GaWO4F [C2/c]; derived from the study of a defect (r2SCAN, against HSE06's band edges), and from the study of self-trapping (r2SCAN, with the carrier's self-interaction removed); ΔE for replacing h⁺ with H⁺ -2.12 eV
alpha-quartz SiO2 [P3121]; derived from the study of a defect (r2SCAN, against HSE06's band edges), and from the study of self-trapping (r2SCAN, with the carrier's self-interaction removed); ΔE for replacing h⁺ with H⁺ -1.33 eV